First-principles data

| compound | symmetry | method | volume per atom [Å^3/atom] |
|---|---|---|---|
| CaIn2Sn2 intermetallic | P-3m1, No. 164 | PET-OMAD-S (machine-learned potential) | 29 |